Simulation summary

crystal, case, functional, remark, result
CH3 on Ru(0001) with 9.8 preadsorbed CO per nm², supercell area of 1.02 nm², rev-vdW-DF2, -, net Bader charge of the adsorbate -0.18 e; Δφ on adsorption -0.15 eV; highest unscaled harmonic adsorbate frequency ω_max 2894 cm^-1
Rh(acac)(CO)2 on Rh(211) pre-covered with 5.6 Al atoms per nm², "1.78 nm² cell, acac: acetylacetonate", rev-vdW-DF2, it may split as it lands, net Bader charge of the adsorbate -2.08 e; Δφ on adsorption -0.32 eV; highest unscaled harmonic adsorbate frequency ω_max 3080 cm^-1
CH(SiI2)CHCHCHCH ring adsorbed on the silicon-terminated (210) face of HfSi (axes ordered b < c < a), -, rev-vdW-DF2, -, net Bader charge of the adsorbate -0.83 e; work function shift on adsorption at 1 adsorbate per 1.07 nm² -0.14 eV; highest unscaled harmonic adsorbate frequency ω_max 3136 cm^-1
MoCl5 on Si(111) terminated by one Cl atom per surface Si atom, "not dissociated, surface concentration 0.87E14 cm-2", r²SCAN+rVV10, "the gap nearly closes, so it's sensitive to the cell and method", net Bader charge of the adsorbate 0.00 e; shift in the local vacuum level above the surface upon adsorption -0.16 eV; absolute value of the Hirshfeld magnetic moment on the adsorbate 1.00 μB
"Mo(CO)6 adsorbed on hydroxylated bixbyite In2O3(111), with 3.4 bridging OH per nm²", "coverage 0.56 per nm², intact", r²SCAN+rVV10, -, net Bader charge of the adsorbate -0.22 e; shift in the local vacuum level above the surface upon adsorption 1.05 eV
BF3 on fluorinated anatase TiO2(101) (5.2 terminal and 5.2 bridging F per nm²), "not dissociated, surface concentration 0.86E14 cm-2", r²SCAN+rVV10, -, net Bader charge of the adsorbate 0.00 e; shift in the local vacuum level above the surface upon adsorption 0.04 eV
O atom adsorbed on Mo(110) at a CH2CHCHCH2 precoverage of 1.8 nm⁻², supercell area of 1.12 nm², rev-vdW-DF2, the layer has a lower arrangement that the search missed, net Bader charge of the adsorbate -1.09 e; Δφ on adsorption 0.02 eV; highest unscaled harmonic adsorbate frequency ω_max 503 cm^-1
"Ru(EtCp)2 adsorbed on bare NiSi(010), in the setting Pnma, whose b is the shortest axis", "not dissociated, surface concentration 0.44E14 cm-2", r²SCAN+rVV10, "partly dissociated, with a bond stretched by over 18%; the thin slab distorts; the surface is metastable, as it has a lower form", net Bader charge of the adsorbate -0.70 e; ΔΦ -0.75 eV
single Ir atom adsorbed on Ir(111) with 5.8 preadsorbed N atoms per nm², supercell area of 1.03 nm², rev-vdW-DF2, -, net Bader charge of the adsorbate 0.55 e; Δφ on adsorption -0.44 eV; highest unscaled harmonic adsorbate frequency ω_max 193 cm^-1
HF adsorbate on the Si-terminated (011) surface of IrSi (axis setting b < a < c) precovered with 5.1 F atoms per nm², supercell area of 1.57 nm², rev-vdW-DF2, -, net Bader charge of the adsorbate -0.01 e; Δφ on adsorption -0.07 eV; highest unscaled harmonic adsorbate frequency ω_max 3661 cm^-1
Si3H8 adsorbed on Si-terminated NiSi2(111) precovered with 15.6 Si per nm², 1.15 nm² cell, rev-vdW-DF2, -, net Bader charge of the adsorbate -0.06 e; Δφ on adsorption -0.11 eV; highest unscaled harmonic adsorbate frequency ω_max 2146 cm^-1
"Al(C2H5)3 on the CH3O-modified Al3Ta(110) slab (aluminum termination, initial CH3O surface density 8.6 per nm²)", supercell area of 1.4 nm², rev-vdW-DF2, the layer has a lower arrangement that the search missed, net Bader charge of the adsorbate 0.00 e; Δφ on adsorption 0.11 eV; highest unscaled harmonic adsorbate frequency ω_max 2987 cm^-1
"SiMe3(NHSiMe3) adsorbed on bare TiN(111), ending in Ti", "not dissociated, surface concentration 0.68E14 cm-2", r²SCAN+rVV10, "the slab's magnetism is unchecked; the slab's magnetism is probably much exaggerated; at best metastable, as a reacted form is lower in r2SCAN+rVV10", net Bader charge of the adsorbate -0.55 e; ΔΦ -1.28 eV; absolute value of the Hirshfeld magnetic moment on the adsorbate 0.81 μB
"CoCp(CO)2 adsorbed on fluorinated rutile SnO2(110), with 4.7 terminal F and 4.7 bridging F per nm²", "not dissociated, surface concentration 0.78E14 cm-2", r²SCAN+rVV10, "the gap nearly closes, so it's sensitive to the cell and method", net Bader charge of the adsorbate 0.94 e; shift in the local vacuum level above the surface upon adsorption -3.21 eV; absolute value of the Hirshfeld magnetic moment on the adsorbate 0.92 μB
Al(C2H5) on η2-CuAl(001) with mixed Al/Cu termination (cell axes ordered b < c < a), -, rev-vdW-DF2, -, net Bader charge of the adsorbate 0.46 e; work function shift on adsorption at 1 adsorbate per 1.23 nm² 0.20 eV; highest unscaled harmonic adsorbate frequency ω_max 2983 cm^-1
atomic H adsorbed on Ru/Si-terminated CsCl-type RuSi(110) precovered with 10.3 H per nm², supercell area of 0.97 nm², rev-vdW-DF2, an adsorbed state may be short-lived, net Bader charge of the adsorbate -0.13 e; Δφ on adsorption -0.12 eV; highest unscaled harmonic adsorbate frequency ω_max 1864 cm^-1